crystal  system  method  remark  energy change on adsorption of the intact molecule (negative if bound) [eV]
clean TiN (100) facet  Mo(CO)6 adsorbed on a full inhibitor layer of butanoic acid (bound by nPrCOOH → C4H7O2* + ½ H2; 5.6 per nm²), less one molecule per cell,, 1.78 nm² of surface per supercell  r2SCAN+rVV10  not checked against measurements  -0.39